First-principles data

the gas-phase dissociative electron attachment e⁻ + Ru(C2H4)(CO)2 → Ru(C2H4)(CO)⁻ + CO by PBE0-D3(BJ)//ωB97X-D3(BJ) (remark: not checked against measurements) → thermochemical reaction threshold ΔE(0 K) 0.90 eV
P at the coincidence boundary between Mo (110) and TiN (001), areal solute density 1/0.84 nm⁻², commensurate 12:10 surface cells, θ = 26.2°, ε(TiN) = -1.9%, -4.1% by r²SCAN (remark: not checked against measurements; an idealized interface, with no sites tried inside the TiN; the fracture surfaces are metastable) → surface segregation energy E_seg^surf relative to substitution in bulk Mo, solute on the TiN fracture surface (negative if bound) 0.04 eV